Simulation summary

* LaOs2Cd2C [P4/mmm, No. 123]: PBEsol atomic volume 17.7 Å³ per atom
* sodium bisulfide [P4/nmm, No. 129]: r²SCAN+D3(BJ) atomic volume 18.2 Å³ per atom
* Ti5Co3 [P4/mmm, No. 123]: PBEsol magnetization M 0.06 Bohr magnetons per atom
* HfRu3C [Pm-3m, No. 221], +1.6% equibiaxial strain in (110): LAK D(E) averaged from about 0.2 eV below to about 0.2 eV above E_F 0.271 states/eV per atom
* Pt2NiCu3 [C2/m, No. 12]: r2SCAN D(E) averaged from about 0.2 eV below to about 0.2 eV above E_F 0.556 states/eV per atom, Hill shear modulus 76.00 GPa, Hill-averaged Young's modulus 203.4 GPa, VRH Poisson's ratio 0.338, longitudinal wave speed c_L in a polycrystal 4.728 km s⁻¹, speed of sound (shear waves, polycrystal) 2.337 km s⁻¹
* CoPtAl2 [P21, No. 4], under uniaxial strain of +1.5% in the [100] direction, other dimensions fixed: HSE06 magnetization M 0.29 Bohr magnetons per atom
* PtCuGaIn [F-43m, No. 216]: PBEsol D(E) averaged from about 0.2 eV below to about 0.2 eV above E_F 0.256 states/eV per atom, mean Fermi speed 10.32 10⁵ m/s, elastic stiffness c11 128.3 GPa, elastic stiffness c12 141.7 GPa, elastic stiffness c44 -8.29 GPa
* ordered In0.25Al0.75As0.5P0.5 [P3m1, No. 156]: HSE06 atomic volume 22.9 Å³ per atom
* Lu2Cu2SrPbS6 [Amm2, No. 38], using the Lu2Cu2SrPbSe6 cell parameters: HISS calculated bandgap energy 2.89 eV
* LaZnGe [P63/mmc]: r2SCAN bulk modulus K 77 GPa
* rhombohedral LaCuO3: LDA D(E) averaged from about 0.4 eV below to about 0.4 eV above E_F 0.253 states/eV per atom
* Ca2Co3Cd [R-3m, No. 166]: HSEsol calculated bandgap energy 0.00 eV
* HfVMo2N2 [Amm2, No. 38]: v2-sregTM D(E) averaged from about 0.2 eV below to about 0.2 eV above E_F 0.686 states/eV per atom
* La5Zn2Sn [I4/mcm]: SCAN+rVV10 (remark: doubtful: it includes the strain energy of another functional's geometry) ΔE_f -0.46 eV/atom
* NbCo2Al3 [P4/mmm]: r2SCAN atomic volume 13.0 Å³ per atom
* SrAuSe2 [C2/m, No. 12]: r2SCAN calculated bandgap energy 0.58 eV